Simulation summary

* dehydrated a-SiO2 (strained, exposed Si sites, 1.4 free OH nm⁻²), Si atom (in C2H8NSi; bonded to 2 H and N, and to O of the surface) of reacted SiH3(NMe2) (split into C2H8NSi (on O) and H (on Si)), adsorption density 0.69 nm⁻²: r2SCAN ΔSCF on r2SCAN+rVV10 geometries (remark: its lab check passed, but had no case like this; one small patch, and a learned potential made the glass; the surface is metastable, as it has a lower form; other products may be lower) binding energy Eb of the silicon 2p3/2 level with respect to the vacuum level of the surface without adsorbates (calibrated to one measured line) 107.30 eV, Si 2p3/2 binding energy shift relative to the substrate peak -1.51 eV, Si 2p3/2 XPS shift due to initial-state effects, measured from the substrate's own peak -1.33 eV, final-state relaxation term in BE(Si 2p3/2) − BE(substrate Si 2p3/2) -0.18 eV
* pristine β-Si3N4(0001), surface Si atom (bonded to 3 N, and to C of the adsorbate; 0.2 Å below the adsorbate-free surface's top heavy atom) beside intact adsorbed GaEt3, adsorption density 0.67 nm⁻²: PBEsol ΔSCF on r2SCAN+rVV10 geometries (remark: its lab check passed, but had no case like this; the surface is metastable, as it has a lower form; partly dissociated, with a bond stretched by over 18%; at best metastable, as a reacted form is lower) binding energy Eb of the silicon 2p3/2 level with respect to the vacuum level of the surface without adsorbates (calibrated to one measured line) 106.09 eV, Si 2p3/2 binding energy shift relative to the substrate peak -0.64 eV
* pristine NiSi(010) in the Pnma setting with b as the smallest lattice parameter, surface Si atom (bonded to 4 Ni and Si, and to Hf of the adsorbate; 0.2 Å above the adsorbate-free surface's top heavy atom) beside intact adsorbed Hf(NMe2)4, adsorption density 0.44 nm⁻²: RPBE ΔSCF on r2SCAN+rVV10 geometries (remark: its lab check passed, but had no case like this; the thin slab distorts; the surface is metastable, as it has a lower form; partly dissociated, with a bond stretched by over 18%) Si 2p3/2 core-level binding energy relative to EF (calibrated against one experimental peak) 98.79 eV, Si 2p3/2 binding energy shift relative to the substrate peak -0.89 eV